First-principles data

In the lab, CaLa4Ti4O15 (P-3c1) shows a static permittivity of 41 (hexagonal perovskite, ceramic, at microwave frequency). DFT-r2SCAN predicts that CaLa4Ti4O15 (space group P-3c1) has a static k value of 79.8.

DFT-HSE06 predicts that vacancy-ordered double perovskite cesium hexabromostannate (space group Fm-3m, No. 225) has a calculated band gap of 2.50 eV.

r2SCAN+rVV10 gives Bi3O2S2I (space group I4mm, No. 107) a volume per atom of 22.9 A^3/atom.

isotropic Eliashberg theory in PBEsol predicts that Au2Ba (space group P6/mmm, No. 191) has a superconducting transition temperature from isotropic Eliashberg theory of 0.0 K.

r2SCAN+rVV10 gives In3Hf2C (space group P-3m1, No. 164) a calculated density of 10.10 g/cm3, an energy above the lowest-energy combination of other phases of 35 meV per atom, a cohesive energy per atom of 5.36 eV per atom and a DOS at EF of 0.24 per eV per atom.

DFT-r2SCAN gives ZnLiNaS2 (space group P3m1, No. 156) a highest hole effective mass in any crystal direction of 6.62 m₀, a splitting between the top two valence bands at the VBM of 0.00 eV, a minimum same-k energy spacing from the lowest conduction band to the next near the conduction band minimum of 3.00 eV, a minimum splitting between the top two valence bands near the VBM of 0.00 eV, a magnitude of the exchange splitting of the conduction band edge of 0.00 eV and an energy separation between the VBM and the opposite-spin valence band edge of 0.00 eV.

optB86b-vdW gives AlGeSe (space group R-3m, No. 166) a magnetic moment per atom of 0.00 μB/atom.

PBEsol, Reuss's bound at 300 K gives Pd2HoGe2 (space group P4/nmm, No. 129) a PBEsol Reuss bulk modulus KR at room temperature of 121.4 GPa.

DFT (LDA) predicts that AlNaCs2Cl6 (space group Fm-3m, No. 225) has an attenuation length at a wavelength of 30.4 nm from time-dependent DFT of 123.8 nm, an attenuation length at a wavelength of 58.4 nm from time-dependent DFT of 10.7 nm, a TDDFT reflectance at 30.4 nm of 0.35 %, a TDDFT reflectance at 58.4 nm of 12.4 % and a 1/e absorption depth at 30.4 nm normalised to that at 58.4 nm of 11.6.

DFT-HSE06 gives AuAgS (space group P2_1/m, No. 11) a calculated band gap of 0.85 eV.

r2SCAN+rVV10 gives CsBaI3 (space group P4/nmm) a volume per atom of 46.5 A^3/atom.

r2SCAN+rVV10, from the Fermi surface predicts that BaGe (barium monogermanide) (space group Cmcm, No. 63) has a ⟨ωp⟩ of 1.80 eV.

DFT-r2SCAN gives FeOCl-type zirconium nitride bromide a minimum vertical gap Eg,dir of the model's initial r²SCAN bands of 2.22 eV.

r2SCAN+rVV10 gives YIn2Te (space group P4/mmm) a volume per atom of 28.2 A^3/atom.

r2SCAN, from the optical spectrum predicts that AlMgB4 (space group P6/mmm, No. 191) has a Drude plasma frequency of 6.29 eV.

DFT-r2SCAN predicts that Mo3Se2S4 (space group Amm2, No. 38) has a formation energy from the elements of -0.89 eV per atom.

DFT-r2SCAN predicts that ordered NaCaI1.5Br1.5 (space group R3, No. 146) has a magnetic moment per atom of 0.00 μB/atom.

r2SCAN+rVV10 gives RbBr2Cl (space group Pmc2_1, No. 26) a formation energy from the elements of -1.14 eV per atom.

DFT-PBE predicts that Rh2FeGa (space group Fm-3m) has a magnetic moment per atom of 1.06 μB/atom.

DFT-r2SCAN gives W4Mg3Cs2O16 (space group I-42d, No. 122) a calculated density of 4.63 g/cm3, an energy above the lowest-energy combination of other phases of 72 meV per atom and a cohesive energy per atom of 5.86 eV per atom.

In experiments on MoO2Cl2 (phase not stated), the formation enthalpy is -717 kJ/mol (298 K). r2SCAN+D4 gives MoO2Cl2 (space group Cmc21) a formation energy from the elements of -1.66 eV per atom.

DFT-r2SCAN gives BiPtBa4P (space group P4/mmm, No. 123) a formation energy from the elements of -1.07 eV per atom.

r2SCAN+rVV10 predicts that HfNF (space group Pmmn, No. 59) has a frequency of the lowest-lying optic mode at the zone centre of 76 cm⁻¹, a top of the phonon spectrum at Γ with the LO–TO correction applied of 781 cm⁻¹ and a lowest principal value of static εr of 6.87.

DD-RSH-CAM with spin-orbit coupling gives zinc blende cadmium selenide a calculated DD-RSH-CAM Eg(min. direct) − Eg(fundamental) of 0.00 eV.

DD-r2SCANH with spin-orbit coupling predicts that Ra2SrBr6 (space group Immm) has an excess of the smallest direct bandgap over the fundamental bandgap at the DD-r2SCANH level of 0.08 eV.

DFT-r2SCAN predicts that NaSnF3 (sodium trifluorostannate) (space group P6_3mc, No. 186) has a highest piezoelectric coupling k² for thickness-longitudinal vibration of 15.2 %, a d33,max of 16.0 pC/N, a maximum longitudinal piezoelectric constant e33 of 0.50 C/m2, a largest thin-film transverse piezoelectric coefficient e31,f of 0.17 C/m2, a maximum longitudinal piezoelectric voltage coefficient of 326.1 mV m/N and a maximum energy harvesting figure of merit e31,f²/ε of 0.7 GPa.

phonons alone in PBEsol, at 300 K gives Zr2NH (space group P3m1, No. 156) an electron MFP at room temperature of 12.4 nm.

r2SCAN+rVV10 gives PtCaSi (space group Pnma, No. 62) a photon-energy span of the hyperbolic band of 0.00 eV, a C*ab of 17, a color coordinate L* of 76, a color coordinate a* of 1, a color coordinate b* of 17 and a minimum ħω_p over polarizations of 3.51 eV.

r2SCAN+rVV10 predicts that W3NaO9 (space group Cmmm, No. 65) has a volume per atom of 12.8 A^3/atom.

DFT-r2SCAN gives PbBrCl (lead bromochloride) (space group R-3m, No. 166) a formation energy from the elements of -1.21 eV per atom.

r2SCAN+rVV10 predicts that PbTl2Se2 (space group R-3m, No. 166) has a formation energy from the elements of -0.52 eV per atom.

DFT-HSE06 predicts that WTiNa2O6 (space group R3, No. 146) (remark: without LO-TO splitting) has a top zone-centre optical mode of 972 cm⁻¹.